Q: What does r²SCAN give for Cl on O's site in amorphous InGaZnO4 of low density (4.75 g/cm³) (remark: a learned potential made the glass; not checked against measurements; the sites that gave a value needn't be typical)?
A: The O vacancy filling energy standard deviation across sites (½Cl$_2$ as the source, initial charge 0, final charge +1, Fermi energy at the CBM) is 0.38 eV and the O vacancy filling energy standard deviation across sites (½Cl$_2$ as the source, initial charge +2, final charge +1, Fermi energy at the CBM) is 0.83 eV.

Q: What does HSE give for a-InGaZnO (In:Ga:Zn = 1:1:2) with one O atom replaced by F (remark: a learned potential made the glass; not checked against measurements)?
A: The O vacancy filling energy standard deviation across sites (½F$_2$ as the source, initial charge 0, final charge +1, Fermi energy at the CBM) is 0.38 eV and the O vacancy filling energy standard deviation across sites (½F$_2$ as the source, initial charge +2, final charge +1, Fermi energy at the CBM) is 0.52 eV.

Q: What does HISS give for the Cl_O defect in amorphous Ga$_2$O$_3$ (remark: a learned potential made the glass; not checked against measurements)?
A: The O vacancy filling energy standard deviation across sites (½Cl$_2$ as the source, initial charge 0, final charge +1, Fermi energy at the CBM) is 0.47 eV and the O vacancy filling energy standard deviation across sites (½Cl$_2$ as the source, initial charge +2, final charge +1, Fermi energy at the CBM) is 1.07 eV.

Task: estimate the HISS result for F on O's site in amorphous In-Ga-Zn oxide (In:Ga:Zn = 10:1:1) (remark: a learned potential made the glass; not checked against measurements).
Answer: O vacancy filling energy standard deviation across sites (½F$_2$ as the source, initial charge +2, final charge +1, Fermi energy at the CBM) 0.39 eV

Q: What does HSE06 (relaxed in HSE06) give for the Cl dopant at the O site of amorphous In-Ga-O with cation ratio In:Ga = 1:1 (remark: a learned potential made the glass; not checked against measurements)?
A: The O vacancy filling energy standard deviation across sites (½Cl$_2$ as the source, initial charge +2, final charge +1, Fermi energy at the CBM) is 0.70 eV.

Task: estimate the DD-PBE0 result for a-InGaZnO (In:Ga:Zn = 4:2:3) with one O atom replaced by N (remark: a learned potential made the glass; not checked against measurements, and a related check on crystals missed; the sites that gave a value needn't be typical).
Answer: O vacancy filling energy standard deviation across sites (½N$_2$ as the source, initial charge +2, final charge -1, Fermi energy at the CBM) 0.81 eV

Q: What does HISS give for a-InGaZnO (In:Ga:Zn = 2:1:2) with one O atom replaced by Cl (remark: a learned potential made the glass; not checked against measurements)?
A: The O vacancy filling energy standard deviation across sites (½Cl$_2$ as the source, initial charge 0, final charge +1, Fermi energy at the CBM) is 0.41 eV and the O vacancy filling energy standard deviation across sites (½Cl$_2$ as the source, initial charge +2, final charge +1, Fermi energy at the CBM) is 0.60 eV.

Q: What does DD-PBE0 give for the N dopant at the O site of amorphous In-Ga-O with cation ratio In:Ga = 3:1 (remark: a learned potential made the glass; not checked against measurements, and a related check on crystals missed; the sites that gave a value needn't be typical)?
A: The O vacancy filling energy standard deviation across sites (½N$_2$ as the source, initial charge 0, final charge -1, Fermi energy at the CBM) is 0.42 eV.

Task: estimate the DD-PBE0 result for F on O's site in amorphous In-Ga-Zn oxide (In:Ga:Zn = 1:3:2) (remark: a learned potential made the glass; not checked against measurements).
Answer: O vacancy filling energy standard deviation across sites (½F$_2$ as the source, initial charge 0, final charge +1, Fermi energy at the CBM) 0.30 eV and O vacancy filling energy standard deviation across sites (½F$_2$ as the source, initial charge +2, final charge +1, Fermi energy at the CBM) 0.70 eV

Q: What does HSE06 (relaxed in HSE06) give for the Cl dopant at the O site of amorphous In-Zn-O with cation ratio In:Zn = 5:1 (remark: a learned potential made the glass; not checked against measurements; the sites that gave a value needn't be typical)?
A: The O vacancy filling energy standard deviation across sites (½Cl$_2$ as the source, initial charge +2, final charge +1, Fermi energy at the CBM) is 0.40 eV and the O vacancy filling energy standard deviation across sites (½Cl$_2$ as the source, initial charge 0, final charge +1, Fermi energy at the CBM) is 0.79 eV.

Task: estimate the DD-PBE0 result for the F dopant at the O site of amorphous In-Ga-O with cation ratio In:Ga = 2:1 (remark: a learned potential made the glass; not checked against measurements; the sites that gave a value needn't be typical).
Answer: O vacancy filling energy standard deviation across sites (½F$_2$ as the source, initial charge 0, final charge +1, Fermi energy at the CBM) 0.24 eV and O vacancy filling energy standard deviation across sites (½F$_2$ as the source, initial charge +2, final charge +1, Fermi energy at the CBM) 0.41 eV

Q: What does HSE06 (relaxed in HSE06) give for Cl on O's site in amorphous In-Zn oxide (In:Zn = 1:2) (remark: a learned potential made the glass; not checked against measurements; the sites that gave a value needn't be typical)?
A: The O vacancy filling energy standard deviation across sites (½Cl$_2$ as the source, initial charge 0, final charge +1, Fermi energy at the CBM) is 0.46 eV and the O vacancy filling energy standard deviation across sites (½Cl$_2$ as the source, initial charge +2, final charge +1, Fermi energy at the CBM) is 0.62 eV.

Task: estimate the r²SCAN result for F on O's site in amorphous Ga-Zn oxide (Ga:Zn = 1:5) (remark: a learned potential made the glass; not checked against measurements).
Answer: O vacancy filling energy standard deviation across sites (½F$_2$ as the source, initial charge 0, final charge +1, Fermi energy at the CBM) 0.20 eV and O vacancy filling energy standard deviation across sites (½F$_2$ as the source, initial charge +2, final charge +1, Fermi energy at the CBM) 0.47 eV

Task: estimate the HISS result for a-InGaZnO (In:Ga:Zn = 5:1:6) with one O atom replaced by F (remark: a learned potential made the glass; not checked against measurements; the sites that gave a value needn't be typical).
Answer: O vacancy filling energy standard deviation across sites (½F$_2$ as the source, initial charge +2, final charge +1, Fermi energy at the CBM) 0.47 eV

Task: estimate the HSE06 (relaxed in HSE06) result for Cl on O's site in amorphous In-Ga-Zn oxide (In:Ga:Zn = 4:1:1) (remark: a learned potential made the glass; not checked against measurements; the sites that gave a value needn't be typical).
Answer: O vacancy filling energy standard deviation across sites (½Cl$_2$ as the source, initial charge +2, final charge +1, Fermi energy at the CBM) 0.69 eV

Q: What does r²SCAN give for F on O's site in amorphous In-Zn oxide (In:Zn = 1:1) (remark: a learned potential made the glass; not checked against measurements)?
A: The O vacancy filling energy standard deviation across sites (½F$_2$ as the source, initial charge +2, final charge +1, Fermi energy at the CBM) is 0.30 eV.

Task: estimate the r²SCAN result for the N dopant at the O site of amorphous In-Zn-O with cation ratio In:Zn = 1:3 (remark: a learned potential made the glass; not checked against measurements, and a related check on crystals missed; the sites that gave a value needn't be typical).
Answer: O vacancy filling energy standard deviation across sites (½N$_2$ as the source, initial charge 0, final charge -1, Fermi energy at the CBM) 0.61 eV and O vacancy filling energy standard deviation across sites (½N$_2$ as the source, initial charge +2, final charge -1, Fermi energy at the CBM) 0.78 eV

Task: estimate the HSE result for a-InGaZnO (In:Ga:Zn = 1:3:6) with one O atom replaced by F (remark: a learned potential made the glass; not checked against measurements).
Answer: O vacancy filling energy standard deviation across sites (½F$_2$ as the source, initial charge 0, final charge +1, Fermi energy at the CBM) 0.32 eV and O vacancy filling energy standard deviation across sites (½F$_2$ as the source, initial charge +2, final charge +1, Fermi energy at the CBM) 0.35 eV

Q: What does HSE give for a-InGaZnO (In:Ga:Zn = 3:2:1) with one O atom replaced by N (remark: a learned potential made the glass; not checked against measurements, and a related check on crystals missed)?
A: The O vacancy filling energy standard deviation across sites (½N$_2$ as the source, initial charge 0, final charge -1, Fermi energy at the CBM) is 0.49 eV and the O vacancy filling energy standard deviation across sites (½N$_2$ as the source, initial charge +2, final charge -1, Fermi energy at the CBM) is 0.65 eV.

Q: What does DD-PBE0 give for a-InGaZnO (In:Ga:Zn = 3:1:1) with one O atom replaced by N (remark: a learned potential made the glass; not checked against measurements, and a related check on crystals missed; the sites that gave a value needn't be typical)?
A: The O vacancy filling energy standard deviation across sites (½N$_2$ as the source, initial charge +2, final charge -1, Fermi energy at the CBM) is 1.00 eV.

Q: What does DD-PBE0 give for the N_O defect in amorphous In$_2$O$_3$ (remark: a learned potential made the glass; not checked against measurements, and a related check on crystals missed; the sites that gave a value needn't be typical)?
A: The O vacancy filling energy standard deviation across sites (½N$_2$ as the source, initial charge 0, final charge -1, Fermi energy at the CBM) is 0.36 eV and the O vacancy filling energy standard deviation across sites (½N$_2$ as the source, initial charge +2, final charge -1, Fermi energy at the CBM) is 0.76 eV.

Task: estimate the r²SCAN result for a-InGaZnO (In:Ga:Zn = 3:1:2) with one O atom replaced by N (remark: a learned potential made the glass; not checked against measurements, and a related check on crystals missed; the sites that gave a value needn't be typical).
Answer: O vacancy filling energy standard deviation across sites (½N$_2$ as the source, initial charge 0, final charge -1, Fermi energy at the CBM) 0.32 eV and O vacancy filling energy standard deviation across sites (½N$_2$ as the source, initial charge +2, final charge -1, Fermi energy at the CBM) 0.89 eV

Q: What does r²SCAN give for the N dopant at the O site of amorphous In-Zn-O with cation ratio In:Zn = 2:1 (remark: a learned potential made the glass; not checked against measurements, and a related check on crystals missed)?
A: The O vacancy filling energy standard deviation across sites (½N$_2$ as the source, initial charge +2, final charge -1, Fermi energy at the CBM) is 0.91 eV.